Formula	Symmetry	System	Method	Remark	Cell volume per atom [A^3/atom]
TaPd12	Im-3	-	EAM (force field)	-	16.0
Nb₂AgTe₄	P3m1, No. 156	-	rev-vdW-DF2	-	25.8
NbAu	P4/mmm, No. 123	(001) biaxial strain, ε = -1%	r²SCAN	-	17.3
C8H9N3O2Se2	P-1	-	BEEF-vdW	-	12.1
chalcopyrite CdSnAs₂	-	(001) biaxial strain, ε = +1.5%	sX-LDA	-	27.7
LaIn2BiTe4	P2/m	-	r²SCAN	-	35.9
MgSn3Se3Te	Pmm2	-	GGA-PBEsol	-	26.3
Ta₂WCo₅	Pmmm, No. 47	under an applied pressure of 4 GPa	SevenNet-0 (machine-learned potential)	-	12.6
BiInF₆	R-3, No. 148	-	GGA-PBEsol	doubtful: it relaxed to a cell whose proportions differ from the given one's by over 8%	17.8
ordered Al₀.₂₅Ga₀.₇₅P₀.₅As₀.₅	R3m, No. 160	-	GFN1-xTB (tight binding)	-	22.7
CoNi₅	Cmmm, No. 65	-	MACE-MPA-0 (machine-learned potential)	-	10.9
CdAl₄SbAs₃Se	Pm, No. 6	-	HSE	-	25.1